DFT results

According to DFT (PBEsol), an I-for-Se substitution (I_Se) (site 2 of 2) in rhombohedral ordered ZnS0.25Se0.25Te0.5 (No. 160) (1 in 6) has a substitution energy of 1.55 eV.
According to SevenNet-l3i5 (machine-learned potential), substitutional aluminum on the germanium site (site 6 of 8) in Ge$_{4}$Si$_{3}$ (Cm, monoclinic) (1/24 substitution) has a substitution energy of 0.10 eV.
At the hybrid DFT (HSE06) level, the ScAuSi (11-20) surface (P-6m2, hexagonal) (d$_{slab}$ = 4.2 Å) shows a WF of 4.34 eV.
According to DFT (r2SCAN), rubidium hexafluorobismuthate (R-3, rhombohedral) has a formation energy of -2.40 eV atom⁻¹.
According to DFT (PBEsol), Sc2SnS4 (P4/mmm) has an elastic constant C$_{33}$ of 202.3 GPa, an elastic constant C$_{44}$ of 20.13 GPa and a Poisson's ratio (Voigt–Reuss–Hill average) of 0.292.
According to hybrid DFT (HSE06), Cl substituting for Se (site 1 of 2) in MgAg2SiSSe3 (Cm) (1 in 12) has a lattice parameter a of 8.186 Å, a lattice constant b of 8.040 Å, a length of lattice vector c of 7.193 Å, a mean dopant–nearest-neighbour distance of 2.322 Å and a relative variation of the volume per atom of 1.291 %.
In experiments on NbSi2 (P6222), the work function is 4.2 eV. According to r2SCAN+SOC, the C40 niobium disilicide (11-20) surface (d$_{slab}$ = 4.0 Å) has a WF of 4.35 eV.
According to hybrid DFT (HSE06), Y$_{3}$SbO$_{7}$ (Cmcm, orthorhombic) has a computed largest spacing between adjacent energy levels near the Fermi level of 4.964 eV and a computed HOMO-LUMO energy gap ΔE$_{HL}$ of 4.964 eV.
According to HISS, Cd$_{2}$OS (P3m1, trigonal) has a computed HOMO-LUMO energy gap ΔE$_{HL}$ of 1.047 eV.
Experiment gives undoped MgSiN2 (Pna21) a band gap of 5.6 eV (X-ray emission and absorption). At the hybrid DFT (HSE06) level, substitutional rhenium on the magnesium site in β-NaFeO2-type magnesium silicon nitride (with 12.5% rhenium) shows a computed largest spacing between adjacent energy levels near the Fermi level of 2.073 eV, a computed HOMO-LUMO energy gap ΔE$_{HL}$ of 1.707 eV and a net magnetic moment of the simulation cell (spin only) of 1 μ_B.
According to DFT (r2SCAN), HfPt6Cu (P4/mmm) has a DOS within ~0.4 eV of E$_{F}$ of 0.750 states/eV per atom.
At the r2SCAN+SOC level, the Cu$_{8}$In (110) surface (I4/mmm, tetragonal) (d$_{slab}$ = 11.0 Å) shows a DOS within ~0.2 eV of E$_{F}$ of 0.314 states/eV per atom.
At the DFT (PBEsol) level, Mn substituting for Ca in Ca2Ga2O5 (Ima2) (1 in 8) shows a substitution energy of 4.37 eV.
At the DFT (PBEsol) level, Ge$_{3}$Se$_{2}$O$_{4}$ (P1, triclinic) (remark: doubtful: the cell and its end members may not have kept one structure) shows an E$_{mix}$ (ref. GeO$_{2}$ and GeSe$_{2}$, both P3121) of 59.72 meV per atom.
According to DFT (PBEsol), substitutional mercury on the aluminum site in Ga$_{3}$AlPAs$_{3}$ (Pc, monoclinic) (1/4 substitution) has a substitution energy of 1.28 eV.
At the mBEEF level, a two-dimensional structure of vanadium trifluoride oxide (Cmc2$_{1}$, orthorhombic) (2-layer) shows a computed E$_{gap}$ of 3.92 eV.
At the PBEsol+D3(BJ) level, a two-dimensional structure of Sn$_{2}$S$_{2}$SeTe (Pm, monoclinic) (1 ML) shows a DOS within ~0.2 eV of E$_{F}$ of 0.163 states/eV per atom.
At the DFT (PBEsol) level, Sc2VC2 (C2/c) shows a formation energy of -0.59 eV atom⁻¹.
At the PET-OMat-S (machine-learned potential) level, Be substituting for Ga in chalcopyrite CuGaSe2 (I-42d) (1 in 10) shows a substitution energy of -0.20 eV.
According to DFT (r2SCAN), a neutral vacancy on the titanium sublattice (3-fold site) in Ti$_{3}$Ta$_{2}$Al$_{2}$C$_{3}$ (R-3m, rhombohedral) (40-atom simulation cell, with respect to the elemental phases) has a defect formation energy of 6.19 eV.
At the vdW-DF-cx level, Li$_{4}$ZrTiO$_{6}$ (C2, monoclinic) (remark: doubtful) shows a hole eff. mass (directional harmonic avg.) of 1.425 mₑ.
At the HSE12 level, the (001) surface of YbVO3 (Pnma) (5.2 Å film) (remark: doubtful: the result may have an error that comes from the set-up or the analysis) shows a largest atomic spin magnetic moment of 1.330 μ_B.
According to mBEEF, the Ti$_{4}$MoNi (110) surface (P4/mmm, tetragonal) (d$_{slab}$ = 8.7 Å) has a WF of 4.24 eV.
In experiments on GeBi2Te4 (trigonal, R-3m), the density is 7.512 g/cm³ (calculated from X-ray cell). According to r2SCAN+rVV10, GeBi$_{2}$Te$_{4}$ (C2/m, monoclinic) has a lattice parameter a of 7.515 Å, a lattice constant b of 4.337 Å, a length of lattice vector c of 14.24 Å, a calculated density of 7.276 g/cm^3, a mean nearest-neighbor separation of 3.029 Å and an average nearest-neighbor distance around Bi (CN = 6) of 3.159 Å.
At the hybrid DFT (HSE06) level, Ga6P5As (P31m) shows a computed largest spacing between adjacent energy levels near the Fermi level of 2.000 eV and a computed HOMO-LUMO energy gap ΔE$_{HL}$ of 2.000 eV.
At the DFT-LDA level, the VCr$_{3}$ (001) surface (Cmcm, orthorhombic) (d$_{slab}$ = 8.1 Å) shows a WF of 5.01 eV.
At the r2SCAN+SOC level, Sc8Si4Te3Se (R-3m) (remark: doubtful: it includes the strain energy of another functional's geometry) shows a formation energy of -1.14 eV atom⁻¹.
At the hybrid DFT (HSE06) level, the (11-20) surface of K5AuP2 (R-3m) (13.9 Å film) shows a computed minimum direct band gap of 0.593 eV.
According to DFT (r2SCAN), a sheet of B7N4P3 (Cm) (2 layers) (remark: doubtful) has an EA of 3.22 eV.
At the hybrid DFT (HSE06) level, neutral antisite iodine on the bismuth sublattice in YbBi$_{2}$O$_{4}$I (P4/mmm, tetragonal) (32-atom host supercell) shows a DOS within ~0.4 eV of E$_{F}$ of 0.318 states/eV per atom.
At the DFT (PBEsol) level, Sr$_{2}$Pt$_{2}$SbAs$_{3}$ (Amm2, orthorhombic) shows a mean atomic volume of 22.9 Å³ per atom.
At the DFT (PBEsol) level, the Fe$_{3}$Pt$_{2}$Pd (001) surface (P2/m, monoclinic) (d$_{slab}$ = 19.6 Å) shows a DOS within ~0.2 eV of E$_{F}$ of 0.779 states/eV per atom, a spin polarization ratio near the Fermi energy of -50.81 % and a largest atomic spin magnetic moment of 3.005 μ_B.